DFT results

formula  case  theory  remark  E<sub>ads</sub> for reactive adsorption from the gas phase (negative if exothermic) [eV]
CF<sub>3</sub>COOH on OH/H-terminated Si(100)-(2×1), one of each per dimer, with the OH groups all on one side of the dimer row  coverage 0.85 per nm², reacted: 1 of its O on 1 Si, 1 of its C on 1 Si, inserted into a surface bond, and in the surface 1 Si-Si bond opened  RPBE-D3//r2SCAN+rVV10  not checked against measurements; other products may be lower  -0.85
Zr(NEtMe)4 adsorbed on amorphous SiO2 with 4.1 OH per nm²  coverage 0.69 per nm², reacted: ZrC12H34N4 (with H2 from the surface, on O)  RPBE-D3//r2SCAN+rVV10  the same calculation in r2SCAN+rVV10 missed its lab check; one small patch, and a learned potential made the glass; the surface is metastable, as it has a lower form; other products may be lower  -3.33